Formula & System & Method & Remark & Result \\
\hline
the gas-phase reaction Al(OiPr)3 → AlH(OiPr)2 + Me2CO & - & transition-state theory on PBE0-D3(BJ) & not checked against measurements; the saddle lies below the separated products & base-10 logarithm of the high-pressure limiting rate constant (in s⁻¹) at 200 °C -1.3; base-10 logarithm of the high-pressure limiting rate constant (in s⁻¹) at 300 °C 1.5; base-10 logarithm of the high-pressure limiting rate constant (in s⁻¹) at 400 °C 3.5 \\
Cl_O defect in a-In-Ga-O (In/Ga = 1/2) & at EF = E_CBM, against ½Cl2 and ½O2 & DD-PBE0 & a learned potential made the glass; not checked against measurements & site-to-site standard deviation of the formation energy in charge state +1 0.73 eV \\
abstraction AlCl3(g) + SiCl3(g) → AlCl2(g) + SiCl4(g) & - & ωB97M-V//ωB97X-D3(BJ) & - & enthalpy of reaction at 298 K 25.1 kJ mol⁻¹; reaction Gibbs energy ΔrG at 100 °C and 1 bar 29.6 kJ mol⁻¹; reaction Gibbs energy ΔrG at 200 °C and 1 bar 30.8 kJ mol⁻¹; reaction Gibbs energy ΔrG at 300 °C and 1 bar 32.0 kJ mol⁻¹; reaction Gibbs energy ΔrG at 400 °C and 1 bar 33.2 kJ mol⁻¹ \\
gas-phase dissociative ionization e⁻ + SnH2(NMe2)2 → SnH2(NMe2) + NMe2⁺ + 2 e⁻ & - & ωB97M-V//ωB97X-D3(BJ) & not checked against measurements; a ground state's spin is unsure; the ion is taken intact, though it has a lower isomer & 0 K thermochemical threshold energy 11.28 eV \\